Computed values

Q: What does LDA give for a rutile cell of 8 TiO$_{2}$ formula units in which tin replaces 6 of the titanium atoms (one quasi-random cell, stress-free, space group Imm2, the ideal rutile cell's axes a ≤ b, single domain at 0 K and fixed strain) (remark: the same calculation in r2SCAN+rVV10 missed its lab check; functionals disagree on whether it's polar; undoped rutile TiO2 comes out much too soft)?
A: The differential permittivity along b averaged over fields from −1 to +1 MV/cm is 62.5, the electric-field-induced polarisation in the b direction under 1 MV/cm is 5.44 μC cm⁻² and the W$_{st}$ (1 MV/cm, E ∥ b) is 1.97 J/cm³.

Q: What does PBEsol give for an anatase cell of 8 TiO$_{2}$ units in which aluminum replaces 2 of the titanium atoms and 1 oxygen atom is missing (one unstressed quasirandom P-1 supercell, prototype anatase axes ordered a ≤ b, constant-strain values for one domain at 0 K) (remark: the same calculation in r2SCAN+rVV10 missed its lab check; the anatase cell is partly reconstructed)?
A: The differential permittivity along b averaged over fields from −1 to +1 MV/cm is 22.9, the electric-field-induced polarisation in the b direction under 1 MV/cm is 1.94 μC cm⁻² and the W$_{st}$ (1 MV/cm, E ∥ b) is 0.96 J/cm³.

Q: What does PBEsol give for perovskite BaTiO3 with 1 Sn for Ti in 8 formula units (stress-free, space group R3m, pseudocubic axes a ≤ b ≤ c, single domain at 0 K and fixed strain) (remark: the same calculation in r2SCAN+rVV10 missed its lab check; the cell is polar, so this may be a frozen ferroelectric's response)?
A: The ε$_{r}$ along c between E = −1 and +1 MV/cm is 46.9, the induced polarization at 1 MV/cm in the stiffer direction along the c axis is 3.43 μC cm⁻², the electrostatic energy density stored under a c-axis field of 1 MV/cm in the stiffer sense is 1.66 J/cm³, the induced polarization P$_{ind}$ at E = 1 MV/cm (along c, softer polarity) is 4.70 μC cm⁻² and the W$_{st}$ at 1 MV/cm (field along the softer of ±c) is 2.54 J/cm³.

Q: What does PBEsol give for Zn/Ta-substituted SrTiO$_{3}$ in the perovskite structure (1 Ti-site Zn and 2 Ti-site Ta per 8 f.u.) (lowest-energy config. found, stress = 0, SG P1, pseudocubic a ≤ b ≤ c, single domain, 0 K, const. strain) (remark: the same calculation in r2SCAN+rVV10 missed its lab check; the cell is polar, so this may be a frozen ferroelectric's response; omits the quantum motion that keeps real SrTiO3 non-polar)?
A: The secant permittivity along a between ±1 MV/cm is 140, the polarization change ΔP along a under 1 MV/cm applied in the dielectrically stiffer sense is 11.73 μC cm⁻², the capacitive energy density at an a-axis electric field of 1 MV/cm with the stiffer polarity is 4.67 J/cm³, the induced polarization P$_{ind}$ (1 MV/cm, E ∥ a, softer sense) is 12.97 μC cm⁻² and the energy storage density at 1 MV/cm along the a axis, in the softer sense is 5.08 J/cm³.

Task: estimate the LDA result for rutile-type TiO$_{2}$ with 2 substitutional Y on the Ti sublattice and 1 vacancy on the O sublattice per 8-formula-unit cell (lowest arrangement found, (110) film clamped to the lattice of SnO2, space group Imm2, the ideal rutile cell's axes a ≤ b, single domain at 0 K and fixed strain) (remark: the same calculation in r2SCAN+rVV10 missed its lab check; for one orientation of the dopants; undoped rutile TiO2 comes out much too soft).
Answer: large-signal out-of-plane permittivity over ±1 MV/cm 14.4, out-of-plane ΔP at 1 MV/cm (stiffer polarity) 1.18 μC cm⁻² and volumetric energy storage density (ESD) at 1 MV/cm across the film thickness in the stiffer bias polarity 0.59 J/cm³

Task: estimate the PBEsol result for perovskite LaLuO3 ((001) film at +1% biaxial strain, space group P21/m, pseudocubic axes a ≤ b, single domain at 0 K and fixed strain) (remark: not checked against measurements).
Answer: large-signal out-of-plane permittivity over ±1 MV/cm 27.7, field-induced polarization perpendicular to the film at 1 MV/cm 2.36 μC cm⁻² and stored energy density at an out-of-plane field of 1 MV/cm 1.20 J/cm³

Q: What does LDA give for anatase TiO2 with 2 Sc for Ti and 2 Cl for O in 8 formula units (lowest arrangement found, stress-free, space group P1, the ideal anatase cell's axes a ≤ b, single domain at 0 K and fixed strain) (remark: the same calculation in r2SCAN+rVV10 missed its lab check)?
A: The differential permittivity along b averaged over fields from −1 to +1 MV/cm is 33.2, the polarization change ΔP along b under a field of 1 MV/cm applied in the stiffer sense is 2.85 μC cm⁻², the W$_{st}$ (1 MV/cm, E ∥ b, stiffer sense) is 1.42 J/cm³, the induced polarisation along the b axis at 1 MV/cm (softer polarity) is 2.86 μC cm⁻² and the energy stored per unit volume in a 1 MV/cm field along the softer of the ±b directions is 1.42 J/cm³.

Q: What does LDA give for a rutile TiO$_{2}$/GeO$_{2}$ (001) superlattice (3 and 1 cation planes in turn, stress-free, space group Amm2, the ideal rutile cell's axes a ≤ b, single domain at 0 K and fixed strain) (remark: the same calculation in r2SCAN+rVV10 missed its lab check; the cell is polar, so this may be a frozen ferroelectric's response; undoped rutile TiO2 comes out much too soft)?
A: The secant permittivity along the layer normal between ±1 MV/cm is 101, the electric-field-induced polarisation along the stacking direction at 1 MV/cm is 8.82 μC cm⁻² and the energy stored per unit volume at 1 MV/cm along the layer normal is 4.31 J/cm³.

Q: What does PBEsol give for the rutile polymorph of TiO$_{2}$ ((111) film strained 25% of the way to the lattice of SnO2, space group C2, the ideal rutile cell's axes a ≤ b, single domain at 0 K and fixed strain) (remark: the same calculation in r2SCAN+rVV10 missed its lab check; its symmetry isn't settled; undoped rutile TiO2 comes out much too soft)?
A: The large-signal out-of-plane permittivity over ±1 MV/cm is 367, the field-induced polarization perpendicular to the film at 1 MV/cm is 32.38 μC cm⁻² and the stored energy density at an out-of-plane field of 1 MV/cm is 10.33 J/cm³.

Task: estimate the PBEsol result for a rutile cell of 16 TiO$_{2}$ formula units in which zirconium replaces 1 of the titanium atoms (stress-free, space group Fmm2, the ideal rutile cell's axes a ≤ b, single domain at 0 K and fixed strain) (remark: the same calculation in r2SCAN+rVV10 missed its lab check; functionals disagree on whether it's polar; the cell is polar, so this may be a frozen ferroelectric's response; undoped rutile TiO2 comes out much too soft).
Answer: differential permittivity along b averaged over fields from −1 to +1 MV/cm 287, electric-field-induced polarisation in the b direction under 1 MV/cm 25.32 μC cm⁻² and W$_{st}$ (1 MV/cm, E ∥ b) 8.02 J/cm³

Task: estimate the PBEsol result for anatase TiO2 with 1 Zr for Ti in 8 formula units (stress-free, space group P-42m, the ideal anatase cell's axes a ≤ b, single domain at 0 K and fixed strain) (remark: the same calculation in r2SCAN+rVV10 missed its lab check).
Answer: differential permittivity along b averaged over fields from −1 to +1 MV/cm 79.9, electric-field-induced polarisation in the b direction under 1 MV/cm 6.99 μC cm⁻² and W$_{st}$ (1 MV/cm, E ∥ b) 3.23 J/cm³

Q: What does PBEsol give for Al/Sb co-substituted rutile TiO$_{2}$ (4 Al and 4 Sb per 8 f.u., each replacing one Ti) (lowest arrangement found, stress-free, space group P-421m, the ideal rutile cell's axes a ≤ b, single domain at 0 K and fixed strain) (remark: the same calculation in r2SCAN+rVV10 missed its lab check; undoped rutile TiO2 comes out much too soft)?
A: The differential permittivity along b averaged over fields from −1 to +1 MV/cm is 12.3, the electric-field-induced polarisation in the b direction under 1 MV/cm is 1.00 μC cm⁻² and the W$_{st}$ (1 MV/cm, E ∥ b) is 0.50 J/cm³.

Q: What does r2SCAN+rVV10 with PBEsol's Born charges and ε∞ give for a (001) superlattice of perovskite SrTiO3 and BaTiO3 (1 and 1 cation planes in turn, stress-free, space group Cm, pseudocubic axes a ≤ b, single domain at 0 K and fixed strain) (remark: this method missed its lab check; seems to include a switch that may be irreversible; the cell is polar, so this may be a frozen ferroelectric's response; omits the quantum motion that keeps real SrTiO3 non-polar)?
A: The secant permittivity along the layer normal between ±1 MV/cm is 265, the polarization induced by 1 MV/cm (normal to the layers, in the stiffer sense) is 6.29 μC/cm², the energy density stored at 1 MV/cm (normal to the layers, in the stiffer sense) is 2.80 J/cm³, the polarization induced by 1 MV/cm (normal to the layers, in the softer sense) is 40.38 μC/cm² and the energy density stored at 1 MV/cm (normal to the layers, in the softer sense) is 3.63 J/cm³.

Q: What does LDA give for a rocksalt MgO/BeO (001) superlattice (1 and 1 cation planes in turn, stress-free, space group P21, pseudocubic axes a ≤ b, single domain at 0 K and fixed strain) (remark: not checked against measurements; the rock-salt cell is probably only metastable; r2SCAN+rVV10 misses the rise in permittivity seen in real (Be,Mg)O films)?
A: The secant permittivity along the layer normal between ±1 MV/cm is 7.57, the electric-field-induced polarisation along the stacking direction at 1 MV/cm is 0.58 μC cm⁻² and the energy stored per unit volume at 1 MV/cm along the layer normal is 0.29 J/cm³.

Task: estimate the LDA result for perovskite-structured GdScO$_{3}$ ((001) film at +3% biaxial strain, space group Cc, pseudocubic axes a ≤ b, single domain at 0 K and fixed strain) (remark: not checked against measurements).
Answer: large-signal out-of-plane permittivity over ±1 MV/cm 17.8, field-induced polarization perpendicular to the film at 1 MV/cm 1.49 μC cm⁻² and stored energy density at an out-of-plane field of 1 MV/cm 0.74 J/cm³

Q: What does PBEsol give for a rocksalt MgO/BeO (001) superlattice (2 and 1 cation planes in turn, stress-free, space group Cc, pseudocubic axes a ≤ b, single domain at 0 K and fixed strain) (remark: not checked against measurements; the rock-salt cell is probably only metastable; functionals give different forms of the rock-salt cell; functionals give different space groups; r2SCAN+rVV10 misses the rise in permittivity seen in real (Be,Mg)O films)?
A: The secant permittivity along the layer normal between ±1 MV/cm is 10.1, the polarization induced by 1 MV/cm (normal to the layers, in the stiffer sense) is 0.81 μC/cm², the energy density stored at 1 MV/cm (normal to the layers, in the stiffer sense) is 0.40 J/cm³, the polarization induced by 1 MV/cm (normal to the layers, in the softer sense) is 0.81 μC/cm² and the energy density stored at 1 MV/cm (normal to the layers, in the softer sense) is 0.41 J/cm³.

Q: What does LDA give for rutile-type TiO$_{2}$ with 2 substitutional Ga on the Ti sublattice and 1 vacancy on the O sublattice per 8-formula-unit cell (single-domain epitaxial (001) film at 0 K, biaxial strain of 0%, fixed cell, most stable of the arrangements tested, Cm phase, ideal rutile frame with a ≤ b) (remark: the same calculation in r2SCAN+rVV10 missed its lab check; functionals disagree on whether it's polar; undoped rutile TiO2 comes out much too soft)?
A: The large-signal out-of-plane permittivity over ±1 MV/cm is 52.6, the out-of-plane ΔP at 1 MV/cm (stiffer polarity) is 4.52 μC cm⁻² and the volumetric energy storage density (ESD) at 1 MV/cm across the film thickness in the stiffer bias polarity is 2.24 J/cm³.

Q: What does r2SCAN+rVV10 with PBEsol's Born charges and ε∞ give for TiO$_{2}$ (anatase, 8 f.u.) with Al on 2 of the Ti sites and F on 2 of the O sites (stress-free P2221 cell, most stable atomic arrangement found, axes from the ideal anatase lattice (a ≤ b), evaluated for a single domain at 0 K with strain clamped) (remark: this method missed its lab check)?
A: The differential permittivity along b averaged over fields from −1 to +1 MV/cm is 36.8, the electric-field-induced polarisation in the b direction under 1 MV/cm is 3.17 μC cm⁻² and the W$_{st}$ (1 MV/cm, E ∥ b) is 1.59 J/cm³.

Q: What does LDA give for a (001) superlattice of anatase TiO2 and SnO2 (3 and 1 cation planes in turn, stress-free, space group P-4m2, the ideal anatase cell's axes a ≤ b, single domain at 0 K and fixed strain) (remark: the same calculation in r2SCAN+rVV10 missed its lab check)?
A: The secant permittivity along the layer normal between ±1 MV/cm is 17.9, the electric-field-induced polarisation along the stacking direction at 1 MV/cm is 1.49 μC cm⁻² and the energy stored per unit volume at 1 MV/cm along the layer normal is 0.75 J/cm³.

Q: What does LDA give for perovskite BaTiO3 with 6 Zr for Ti in 8 formula units (one quasi-random cell, stress-free, space group Cmc21, pseudocubic axes a ≤ b ≤ c, single domain at 0 K and fixed strain) (remark: not checked against measurements; the cell is polar, so this may be a frozen ferroelectric's response)?
A: The differential permittivity along b averaged over fields from −1 to +1 MV/cm is 82.1, the electric-field-induced polarisation in the b direction under 1 MV/cm is 7.18 μC cm⁻² and the W$_{st}$ (1 MV/cm, E ∥ b) is 3.40 J/cm³.

Task: estimate the LDA result for anatase-type TiO$_{2}$ with Ti-site co-doping by 4 Ga and 4 Ta per 8 formula units (energetically most favorable arrangement found, stress-free cell (P2/c), referred to ideal anatase axes with a ≤ b, mechanically clamped single-domain response at 0 K) (remark: the same calculation in r2SCAN+rVV10 missed its lab check).
Answer: differential permittivity along b averaged over fields from −1 to +1 MV/cm 14.5, electric-field-induced polarisation in the b direction under 1 MV/cm 1.20 μC cm⁻² and W$_{st}$ (1 MV/cm, E ∥ b) 0.60 J/cm³

Q: What does PBEsol give for the rutile polymorph of TiO$_{2}$ ((001) film at 0% biaxial strain, space group I212121, the ideal rutile cell's axes a ≤ b, single domain at 0 K and fixed strain) (remark: the same calculation in r2SCAN+rVV10 missed its lab check; its symmetry isn't settled; undoped rutile TiO2 comes out much too soft)?
A: The large-signal out-of-plane permittivity over ±1 MV/cm is 415, the field-induced polarization perpendicular to the film at 1 MV/cm is 36.66 μC cm⁻² and the stored energy density at an out-of-plane field of 1 MV/cm is 11.60 J/cm³.

Task: estimate the LDA result for La/Ta co-substituted rutile TiO$_{2}$ (1 La and 1 Ta per 16 f.u., each replacing one Ti) (energetically most favorable arrangement found, no external stress, P1 space group, axes of the rutile parent cell with a ≤ b, single-domain fixed-cell response at 0 K) (remark: the same calculation in r2SCAN+rVV10 missed its lab check; the rutile cell is partly reconstructed; the rutile cell can't hold a distortion that may lower it; the cell is polar, so this may be a frozen ferroelectric's response; undoped rutile TiO2 comes out much too soft).
Answer: ε$_{r}$ along c between E = −1 and +1 MV/cm 194, induced polarization at 1 MV/cm in the stiffer direction along the c axis 15.91 μC cm⁻², electrostatic energy density stored under a c-axis field of 1 MV/cm in the stiffer sense 7.80 J/cm³, induced polarization P$_{ind}$ at E = 1 MV/cm (along c, softer polarity) 18.28 μC cm⁻² and W$_{st}$ at 1 MV/cm (field along the softer of ±c) 9.37 J/cm³

Task: estimate the LDA result for a rutile TiO$_{2}$ supercell (8 formula units) with 1 Al substituting for Ti and 1 F for O (lowest-energy configuration found, (110) film epitaxially strained to MoO$_{2}$, space group P1, ideal rutile axes with a ≤ b, single domain at 0 K and constant strain) (remark: the same calculation in r2SCAN+rVV10 missed its lab check; the cell is polar, so this may be a frozen ferroelectric's response; undoped rutile TiO2 comes out much too soft).
Answer: large-signal out-of-plane permittivity over ±1 MV/cm 44.8, out-of-plane ΔP at 1 MV/cm (stiffer polarity) 3.79 μC cm⁻² and volumetric energy storage density (ESD) at 1 MV/cm across the film thickness in the stiffer bias polarity 1.87 J/cm³

Q: What does PBEsol give for Al/Ta-substituted CaTiO$_{3}$ in the perovskite structure (1 Ti-site Al and 1 Ti-site Ta per 8 f.u.) (lowest arrangement found, stress-free, space group P-1, pseudocubic axes a ≤ b ≤ c, single domain at 0 K and fixed strain) (remark: the same calculation in r2SCAN+rVV10 missed its lab check; r2SCAN+rVV10 overestimates undoped CaTiO3's permittivity)?
A: The ε$_{r}$ along c between E = −1 and +1 MV/cm is 132, the c-axis induced polarization at E = 1 MV/cm is 11.61 μC cm⁻² and the volumetric capacitive energy density at 1 MV cm⁻¹ along c is 4.34 J/cm³.

Q: What does PBEsol give for perovskite-structured CaTiO$_{3}$ (monodomain Pnma phase, (001) film biaxially strained by 0%, pseudocubic setting with a ≤ b, fixed-strain response at 0 K) (remark: the same calculation in r2SCAN+rVV10 missed its lab check; r2SCAN+rVV10 overestimates undoped CaTiO3's permittivity)?
A: The large-signal out-of-plane permittivity over ±1 MV/cm is 206, the field-induced polarization perpendicular to the film at 1 MV/cm is 18.14 μC cm⁻² and the stored energy density at an out-of-plane field of 1 MV/cm is 5.44 J/cm³.

Q: What does r2SCAN+rVV10 with PBEsol's Born charges and ε∞ give for Mg/Ta-substituted CaTiO$_{3}$ in the perovskite structure (1 Ti-site Mg and 2 Ti-site Ta per 8 f.u.) (lowest-energy config. found, stress = 0, SG P1, pseudocubic a ≤ b ≤ c, single domain, 0 K, const. strain) (remark: this method missed its lab check; seems to include a switch that may be irreversible; the cell is polar, so this may be a frozen ferroelectric's response; r2SCAN+rVV10 overestimates undoped CaTiO3's permittivity)?
A: The differential permittivity along b averaged over fields from −1 to +1 MV/cm is 122, the polarization change ΔP along b under a field of 1 MV/cm applied in the stiffer sense is 8.74 μC cm⁻², the W$_{st}$ (1 MV/cm, E ∥ b, stiffer sense) is 3.78 J/cm³, the induced polarisation along the b axis at 1 MV/cm (softer polarity) is 12.69 μC cm⁻² and the energy stored per unit volume in a 1 MV/cm field along the softer of the ±b directions is 3.93 J/cm³.

Q: What does PBEsol give for perovskite-structured SrZrO$_{3}$ (pseudomorphic (110) layer, in-plane strain ε$_{xx}$ = ε$_{yy}$ = 0%, P-1, pseudocubic axes b ≥ a, one domain, constant-strain conditions at 0 K) (remark: not checked against measurements)?
A: The large-signal out-of-plane permittivity over ±1 MV/cm is 38.0, the field-induced polarization perpendicular to the film at 1 MV/cm is 3.28 μC cm⁻² and the stored energy density at an out-of-plane field of 1 MV/cm is 1.63 J/cm³.

Task: estimate the LDA result for anatase TiO2 with 1 Bi for Ti and 1 F for O in 8 formula units (lowest arrangement found, stress-free, space group Cm, the ideal anatase cell's axes a ≤ b, single domain at 0 K and fixed strain) (remark: the same calculation in r2SCAN+rVV10 missed its lab check; functionals give different space groups; the cell is polar, so this may be a frozen ferroelectric's response).
Answer: differential permittivity along b averaged over fields from −1 to +1 MV/cm 80.9, electric-field-induced polarisation in the b direction under 1 MV/cm 7.07 μC cm⁻² and W$_{st}$ (1 MV/cm, E ∥ b) 3.31 J/cm³

Q: What does PBEsol give for Sr$_{5}$Ti$_{4}$O$_{13}$ (Ruddlesden-Popper) ((001) film at +2% biaxial strain, space group Cmc21, the ideal Ruddlesden-Popper cell's axes a ≤ b, single domain at 0 K and fixed strain) (remark: the same calculation in r2SCAN+rVV10 missed its lab check; the cell is polar, so this may be a frozen ferroelectric's response)?
A: The large-signal out-of-plane permittivity over ±1 MV/cm is 36.2, the field-induced polarization perpendicular to the film at 1 MV/cm is 3.12 μC cm⁻² and the stored energy density at an out-of-plane field of 1 MV/cm is 1.56 J/cm³.

Q: What does r2SCAN+rVV10 with PBEsol's Born charges and ε∞ give for rutile TiO2 with 1 Si for Ti in 8 formula units ((101) film clamped to the lattice of IrO2, space group P-1, the ideal rutile cell's axes, single domain at 0 K and fixed strain) (remark: this method missed its lab check; undoped rutile TiO2 comes out much too soft)?
A: The large-signal out-of-plane permittivity over ±1 MV/cm is 110, the field-induced polarization perpendicular to the film at 1 MV/cm is 9.65 μC cm⁻² and the stored energy density at an out-of-plane field of 1 MV/cm is 4.73 J/cm³.

Q: What does PBEsol give for Hf-substituted anatase TiO$_{2}$ (1 Hf on Ti sites per 8 formula units) ((101) film at +2% biaxial strain, space group P1, the ideal anatase cell's axes, single domain at 0 K and fixed strain) (remark: the same calculation in r2SCAN+rVV10 missed its lab check; the cell is polar, so this may be a frozen ferroelectric's response)?
A: The large-signal out-of-plane permittivity over ±1 MV/cm is 55.1, the out-of-plane ΔP at 1 MV/cm (stiffer polarity) is 4.73 μC cm⁻² and the volumetric energy storage density (ESD) at 1 MV/cm across the film thickness in the stiffer bias polarity is 2.32 J/cm³.